Computed values

Q: What does DFT (r2SCAN) give for Ti7C6 in R-3m?
A: The formation energy from the elements is -0.93 eV/atom.

Q: What does DFT (r2SCAN) give for ZnInGaO4 (indium gallium zinc oxide) in R3m?
A: The formation energy from the elements is -1.88 eV/atom.

Q: What does DFT (r2SCAN) give for LaNbO4 (lanthanum niobate) in I4_1/amd?
A: The formation energy from the elements is -3.35 eV/atom.

Q: What does hybrid DFT (HSE06) give for Cu3AuS2 in R-3m?
A: The formation energy from the elements is -0.25 eV/atom.

Q: What does r2SCAN+U give for Sr5V3O13 in P6_3/m?
A: The formation energy from the elements is -2.98 eV/atom.

Task: estimate the r2SCAN+rVV10 result for Sn4Se3S5 in P3m1.
Answer: formation energy from the elements -0.48 eV/atom

Q: What does r2SCAN+rVV10 give for Sc2Cr3O12 (scandium chromate) in R-3?
A: The formation energy from the elements is -2.42 eV/atom.

Task: estimate the HSEsol result for Ba17HgSb6(BO3)6 in P31m.
Answer: formation energy from the elements -2.42 eV/atom

Task: estimate the DFT (r2SCAN) result for ScAl19As20 in P-4.
Answer: formation energy from the elements -0.64 eV/atom

Q: What does DFT (r2SCAN) give for Pt8Ga in I4/mmm?
A: The formation energy from the elements is -0.20 eV/atom.

Task: estimate the hybrid DFT (HSE06) result for LiLa2SbO6 in P2_1/c.
Answer: formation energy from the elements -2.70 eV/atom

Task: estimate the DFT (r2SCAN) result for Zr4Ta4N11 in C2/m.
Answer: formation energy from the elements -1.53 eV/atom

Q: What does DFT (r2SCAN) give for Hf2Po in C2/m?
A: The formation energy from the elements is -0.35 eV/atom.

Task: estimate the DFT (r2SCAN) result for NaRh3O6 in Pmm2.
Answer: formation energy from the elements -1.03 eV/atom

Q: What does DFT (r2SCAN) give for K2Ba10Si4O19 in P4/m?
A: The formation energy from the elements is -3.00 eV/atom.

Q: What does DFT (r2SCAN) give for Ti12CuB6C6 in P-1 (spin-unpolarized)?
A: The formation energy from the elements is -0.84 eV/atom.

Task: estimate the DFT (r2SCAN) result for Zr3(CN2)N3 in Pmmm.
Answer: formation energy from the elements -1.29 eV/atom

Task: estimate the DFT (r2SCAN) result for Sr3PbAl2Sb2O12 in Pn-3m.
Answer: formation energy from the elements -2.55 eV/atom

Q: What does DFT (r2SCAN) give for LaPdSn in Pnma?
A: The formation energy from the elements is -0.97 eV/atom.

Q: What does r2SCAN+rVV10 give for Mg2HfSn2Se8 in P212121?
A: The formation energy from the elements is -0.96 eV/atom.

Task: estimate the r2SCAN+rVV10 result for Y4Mg4ON2Se5BrF in P-1.
Answer: formation energy from the elements -2.17 eV/atom

Task: estimate the DFT (r2SCAN) result for Ba3(O2)4 in Fmmm.
Answer: formation energy from the elements -1.62 eV/atom

Q: What does DFT (r2SCAN) give for K2BaGe4B14N14 in P3?
A: The formation energy from the elements is -1.15 eV/atom.

Task: estimate the hybrid DFT (HSE06) result for SrCu2O4 in Fmmm.
Answer: formation energy from the elements -1.22 eV/atom